Calculated properties

Within DFT-PBEsol, In-doped AlN in the planar-constrained layered hexagonal phase (16.7% cation substitution, dopants sequentially filling neighboring (0001) planes) (no external stress, supercell composition Al40In8N48) (remark: the same calculation in HSE06 missed its lab check) is found to have a calculated band gap Eg (counting any defect levels) of 2.33 eV.
Bis(tert-butylimido)bis(dimethylamido)molybdenum adsorbed on a full inhibitor layer of ethanol (bound by EtOH + OH* → C2H5O* + H2O; 5.4 per nm²), less one molecule per cell, on amorphous Al2O3 surface with an OH density of 7.2 nm⁻² (supercell area of 1.11 nm²) was studied in transition-state theory on ωB97M-V//r²SCAN+rVV10 (remark: not checked against measurements; crowded by its periodic images; one patch of a glass that a learned potential made; the slab has a lower form; with estimated vibrations), where its Ea(molecular desorption, 250 °C) in the Arrhenius rate law equals 1.06 eV, its log10 k_des (k_des in s⁻¹) for desorption of the intact molecule at 150 °C equals 7.1, its log10 k_des (k_des in s⁻¹) for desorption of the intact molecule at 250 °C equals 9.5 and its log10 k_des (k_des in s⁻¹) for desorption of the intact molecule at 350 °C equals 11.1.
A Ga atom (bonded to 4 O at 1.82 to 1.95 Å) in InGaZnO4 in a low-density amorphous state at 5.24 g/cm³ (pristine, quenched model 3) was studied in LAK on r²SCAN geometries (remark: such values missed their lab check; a learned potential made the glass; the sign means little, as η is near 1), where its C_Q(⁷¹Ga) equals -18.4 MHz.
Within HISS, a near-interface V_O at the 4H-SiC(11-20)/SiO2 interface (2.2 Å into the amorphous SiO2 from interface 2, at a site bonded to 2 Si, Fermi level at the VBM of 4H-SiC, against O2 molecules) (remark: one site in one model; not checked against measurements) is found to have an E^f (q = +1) of 7.36 eV and an E^f (q = 0) of 6.21 eV.
the gas-phase dissociative electron attachment e⁻ + GeMe3(OSiMe3) → GeMe2(OSiMe3)⁻ + CH3 was studied in ωB97M-V//ωB97X-D3(BJ) (remark: not checked against measurements), where its thermochemical threshold at 0 K equals 1.71 eV.
Within r²SCAN+rVV10, EtNH2 adsorbed on amorphous SiO2 with 4.1 OH per nm² (molecular adsorption, coverage 0.69 nm⁻²) (remark: one small patch, and a learned potential made the glass; the surface is metastable, as it has a lower form) is found to have a net QTAIM charge of the adsorbate of 0.13 e and a vacuum energy level shift on adsorption of -0.01 eV.
A missing Ti atom in tetragonal SrTiO3 (space group I4/mcm) (charge -1, spin 1/2, about C1 symmetry, nucleus: O with 1 Ti at 1.76 Å and 4 Sr at 2.58 to 2.71 Å, 3.47 Å from the atom with the most spin) was studied in PBEsol on HSE06 geometries (remark: this charge is never the stable one; the state is in doubt; some of the distortion may be the host's own), where its isotropic hyperfine parameter a for ¹⁷O equals -5.57 MHz, its axial component of the ¹⁷O hyperfine tensor, (A∥ − A_iso)/2 equals -2.91 MHz, its e²qQ/h for ¹⁷O equals 2.18 MHz and its net spin within the atom's Voronoi cell equals 0.018 electrons.
The model's 20 Al atoms bonded to four N in the Al0.25Ga0.75N in a stack of pseudomorphic Al0.25Ga0.75N layer on a GaN(0001) substrate was studied in PBEsol on HSE06 geometries (remark: atoms' shifts narrowly missed their lab check; one small model of the interface; the alloy is an ordered stand-in; the frozen core made Al's shifts 12% off in test molecules), where its average initial-state binding-energy shift ΔEB of the Al 2p level from its mean in the interior of the Al0.25Ga0.75N equals 0.01 eV, its lowest initial-state Al 2p BE shift with respect to the average line position in the Al0.25Ga0.75N interior equals -0.02 eV and its maximum initial-state chemical shift of the Al 2p binding energy from its average inside the Al0.25Ga0.75N equals 0.06 eV.
Within scalar-relativistic r²SCAN, an isolated neutral Ni–Mo atom pair (lowest-energy electronic solution found) is found to have an energy gap between the two lowest electronic configurations found at 0.3 Å of 0.28 eV, an energy gap between the two lowest electronic configurations found at 0.35 Å of 0.54 eV, an energy gap between the two lowest electronic configurations found at 0.4 Å of 0.12 eV, an energy gap between the two lowest electronic configurations found at 0.45 Å of 0.60 eV, an energy gap between the two lowest electronic configurations found at 0.5 Å of 0.72 eV and an energy gap between the two lowest electronic configurations found at 0.6 Å of 0.33 eV.
Within optB88-vdW//rev-vdW-DF2, the decomposition step of surface-bound cyclic CH(SiH2)CHCHCHCH to cyclic CH(SiH)CHCHCHCH plus adsorbed H on Ni/Si-terminated NiSi(111) (remark: not checked against measurements) is found to have a reaction energy relative to isolated adsorbed species, without coadsorbate interactions of -0.28 eV.
Si-Si bond cleavage in Si(SiH3)F2-SiH3 (a cluster model of silicon) by HF in aqueous solution (with 2 extra explicit water molecules and 1 M etchant, via an associative route) was studied in ωB97M-V/SMD//B3LYP-D4 (remark: this method missed its lab check), where its Eel(reactant complex) − Eel(separated reactants) equals -28.8 kJ/mol, its TS1 electronic energy relative to infinitely separated reactants (Si-F bond forming, H transferring) equals -25.8 kJ/mol, its electronic energy change on forming the intermediate adduct from the isolated reactants equals -33.6 kJ/mol, its electronic energy of the second transition state relative to the separated reactants (Si-Si breaks and H transfer) equals 35.9 kJ/mol and its electronic energy of the product complex relative to the isolated reactants equals -150.8 kJ/mol.
an isolated pair of neutral Co and Bi atoms (lowest electronic state found, spin-unrestricted) was studied in scalar-relativistic r²SCAN, where its ⟨S²⟩ at 1.4 Å equals 2.01, its ⟨S²⟩ at 1.5 Å equals 6.01, its ⟨S²⟩ at 1.6 Å equals 0.00, its ⟨S²⟩ at 1.8 Å equals 2.26, its ⟨S²⟩ at 2 Å equals 2.50 and its ⟨S²⟩ at 2.2 Å equals 6.05.